First-principles data

[PBEsol on r2SCAN geometries] palladium silicide (Pd2Si) in P-62m, Pt in an interstitial position (remark: not checked against measurements; it pushes an atom of Pd off its site): heat of solution of Pt from bulk platinum = 0.46 eV